DFT results

Within HSE06, BeBa2SiO2N2 (space group Cmc21, #36) is found to have a calculated minimum vertical gap between the valence and conduction bands of 3.84 eV.
Within r²SCAN+rVV10, Ba2K2Te3 (space group P4/nmm, #129) is found to have a bulk modulus B of 24 GPa.
Mo3Re2C (space group P4132) was studied in PBEsol, where its magnetization M equals 0.00 μB per atom.
Within DD-r²SCANH with spin-orbit coupling, WSi2P4 (space group R3m, #160) is found to have a minimum direct energy gap less the fundamental gap with the dielectric-dependent hybrid DD-r²SCANH of 0.00 eV.